Calculated properties

compound  case  method  remark  quadrupole coupling C_Q of ¹⁷O [MHz]
reduced-density amorphous InGaZnO4 (ρ = 5.24 g cm⁻³)  O atom (bonded to 1 In, 1 Ga and 1 Zn; 3.46 Å from the defect) at interstitial H (charge -1; as H on metal; nearest metals In at 1.8 Å, In at 1.9 Å, Zn at 2.6 Å, Ga at 2.8 Å and In at 3.4 Å)  HSE06 on r²SCAN geometries  such values missed their lab check; a learned potential made the glass; usually not the lowest form at this charge; includes a lasting rearrangement of the glass  5.33